Computed values

| Crystal | Symmetry | Functional | Volume per atom [Å^3/atom] |
|---|---|---|---|
| Lu₂MoO₅ | P4₂/m, #84 | DFT (r2SCAN) | 13 |